Calculated properties

r2SCAN meta-GGA gives Ni-site Pt at the interface of NiSi₀.₅Ge₀.₅(010) with Si₀.₅Ge₀.₅(001) (1.62×10¹⁴ per cm²) (remark: an idealized interface; this method failed its lab check) a bulk-to-interface segregation energy ΔE_seg (NiSi₀.₅Ge₀.₅ bulk reference) of -0.37 eV and a Schottky barrier height change for electrons relative to the clean interface of -0.03 eV.
r2SCAN+rVV10 predicts that the 1L-phosphorene/Sc(0001) interface (remark: the sheet didn't stay whole) has a work per unit area to rigidly separate the interface of 3.674 J m-2, a height of the monolayer above the substrate surface of 1.978 Å, a work function Φ of the contact of 3.699 eV and a VL shift on addition of the two-dimensional layer of 0.922 eV.
r2SCAN with hybrid band edges gives amorphous Al0.6Si0.4O1.03N0.44 on GaN (remark: a learned potential made the glass) a hole tunneling barrier of 0.623 eV.
r2SCAN+rVV10 with HSE06 band edges gives cubic AlAs(110) contacted by fcc Pt(110) (remark: this method failed a lab check: a barrier's change between two metals on one substrate) a ΦBn of 0.81 eV and a ΦBp of 1.17 eV. In the lab, Pt on AlAs shows a Schottky barrier for electrons of 1 eV ((110) face, 300 K, n-type, atomically clean surface, photoresponse).
r2SCAN+rVV10 with dielectric-dependent hybrid r2SCAN band edges gives a tetragonal AlInAs₂(001) [zincblende (100)]/tetragonal MgSiAs₂(001) heterostructure, lattice match 2 (remark: not checked against measurements) a valence band lineup (AlInAs₂ measured from MgSiAs₂) of 0.16 eV and a conduction band lineup (AlInAs₂ measured from MgSiAs₂) of -0.23 eV.
r2SCAN+rVV10 predicts that the orthorhombic PdSe₂(001)/tetragonal BaCu₂O₂(001) interface has an ideal work of separation (W_sep) of 0.88 J m-2, a shortest interfacial contact distance of 2.39 Å and an interface dipole of 1.39 eV.
r2SCAN with HSE06 band edges predicts that the HfAl₃–AlGaN₂(0001) interface (remark: this method failed its lab check) has a ΦBn of 1.30 eV and a ΦBp of 2.88 eV.
r2SCAN with hybrid band edges gives an Al₀.₆Mg₀.₄O₁.₃ gate dielectric on 1L-WS₂ (remark: a learned potential made the glass; this method failed its lab check) an electron tunneling barrier of 2.429 eV and a hole tunneling barrier of 2.337 eV.
r2SCAN meta-GGA gives Cl as an interstitial at the interface of NiSi0.5Ge0.5(010) on Si0.5Ge0.5(001) (1.62×10¹⁴ per cm²) (remark: a lone dopant may differ; an idealized interface; this method failed its lab check) an n-type Schottky barrier ΦBn of 0.39 eV and a hole Schottky barrier height of 0.21 eV.
a dielectric-dependent hybrid with spin–orbit coupling gives the junction between SrHf₀.₅Ti₀.₅O₃ and LaScO₃ (substrate: SrHf₀.₅Ti₀.₅O₃(001)) (remark: this method failed a lab check: barrier for electrons) a conduction band lineup (LaScO₃ measured from SrHf₀.₅Ti₀.₅O₃) of 1.662 eV.
r2SCAN+rVV10 with HSE06 band edges predicts that Fm-3m Pt(111) on R-3 ZnSnF6(01-12) (remark: this method failed a lab check: a barrier's change between two metals on one substrate) has a ΦBn of 0.35 eV and a ΦBp of 5.98 eV.
r2SCAN+rVV10 predicts that the orthorhombic MgGeN₂(100)/trigonal ZrS₂(0001) interface has an ideal work of separation (W_sep) of 0.61 J m-2, a shortest interfacial contact distance of 1.72 Å and an interface dipole of -0.90 eV.
r2SCAN meta-GGA gives the MgGa₂–AlGaN₂(0001̄) interface an interfacial energy of 1.02 J m-2.
r2SCAN+rVV10 with HSE06 band edges gives a tetragonal MgAs₄(100)/cubic BaF₂(110) heterostructure a valence band lineup (MgAs₄ measured from BaF₂) of 5.12 eV and a conduction band lineup (MgAs₄ measured from BaF₂) of -2.32 eV.
r2SCAN+rVV10 with HSE06 band edges predicts that Cmcm ScSi(010) on I-42d CuAlTe2(110) (remark: this method failed a lab check: a barrier's change between two metals on one substrate) has a ΦBn of 1.38 eV and a ΦBp of 0.73 eV.
r2SCAN meta-GGA gives amorphous SiO2/largely crystalline HfO2 with an oxide layer of 75% Po and 25% Ra (remark: a learned potential made the glass) an additional thickness of 3.337 Å.